Simulation summary

The band of the O-H stretch of hydrogen-bonded OH bonded to Si (the higher in wavenumber of 2 such; one mode per cell) at the reacting site before the step O-H* + SiMe3(OEt) → O-SiMe2(OEt)* + CH4 on amorphous SiO2 with 4.1 OH per nm² (1.5 nm² cell) was studied in PBEsol (remark: such values missed their lab check in r2SCAN+rVV10; one small patch, and a learned potential made the glass), where its harmonic frequency ω equals 3364 cm-1.
The band of the O-H stretch of OH bonded to Mo (one mode per cell) at the reacting site after the step O-MoCl4* + H2O → O-MoCl3(OH)* + HCl (earlier: MoCl5 binds at O-H and loses Cl as HCl) on hydroxylated α-Al2O3(0001) (15.3 bridging OH/nm²) (simulation cell of 1.4 nm²) was studied in rev-vdW-DF2 (remark: such values missed their lab check in r2SCAN+rVV10; the product may have lower forms), where its harmonic frequency ω equals 3555 cm-1.
Within RPBE at r2SCAN's lattice, Si_Hf–W_Hf in monoclinic HfO2 (charge +1, C1 symmetry, local vibrational mode: the 2nd highest of 2, mainly a stretch of O-Si) (remark: its lab check passed, but had no case like this) is found to have a harmonic frequency ω of 848 cm-1.
The band of the Ge-Si stretch of SiH3 bonded to Ge (one mode per cell) at the reacting site after the step Si2H6(g) → SiH3* + SiH3* (at neighbouring atoms of two dimers in one row (bare Si and bare Ge)) on Si(001)-2×1 with all other surface sites capped by H (simulation cell of 2.4 nm²) was studied in PBEsol (remark: the product may have lower forms; less sure, as it couples to atoms that were held), where its harmonic frequency ω equals 341 cm-1.
The band of the Ru-C stretch of C bonded to O and Ru (2 modes per cell) at the reacting site after the step W(CO)5* → W(CO)4* + CO* (earlier: W(CO)6 dissociates at its bond to CO) on clean Ru(0001) (simulation cell of 1.0 nm²) was studied in r2SCAN+rVV10 (remark: such values missed their lab check in r2SCAN+rVV10; the product may have lower forms), where its ω_harm (intensity-weighted mean) equals 482 cm-1.